Simulation summary

At the HSE level, a missing indium atom near the interface of In0.5Ga0.5As coherently grown on InP(001) (depth 6.7 Å in InP from interface 1, 4 P nearest neighbours) (remark: one site in one model; a metastable level; the defect moves or rebonds away from this site; not converged with the cell's size; this method missed its lab check) shows an Et − Ev (-1/-2), In0.5Ga0.5As of 0.35 eV, an EC − Et (-1/-2, In0.5Ga0.5As) of 0.17 eV, an Et − Ev (-1/-2), InP of 0.81 eV and an EC − Et (-1/-2, InP) of 0.51 eV. At the r²SCAN level, a missing In atom near the interface of Al2O3 on In0.5Ga0.5As(001) terminated by cations (In0.5Ga0.5As side of interface 2 between the lower cation-terminated In0.5Ga0.5As(001) surface and Al2O3, depth 0.3 Å, site bonded to 2 As and 3 O) (remark: one site in one model; one charge is only metastable; includes a wider rearrangement of the stack; not converged with the cell's size; the same calculation in HSE06 missed its lab check) shows an Et − Ev (-1/-2), In0.5Ga0.5As of 1.05 eV and an Et − Ev (-1/-3), In0.5Ga0.5As of 0.81 eV. According to r²SCAN, a missing arsenic atom near the interface of In0.5Al0.5As coherently grown on In0.5Ga0.5As(001) (at a depth of 2.2 Å in the In0.5Al0.5As from interface 1, with 2 Al + 2 In as nearest neighbors) (remark: one site in one model; one charge is only metastable; the same calculation in HSE06 missed its lab check) has an Et − Ev (+3/+1), In0.5Ga0.5As of -0.54 eV, an Et − Ev (+1/0), In0.5Ga0.5As of 0.58 eV, an Et − Ev (+1/-1), In0.5Ga0.5As of 0.53 eV and an Et − Ev (0/-1), In0.5Ga0.5As of 0.48 eV.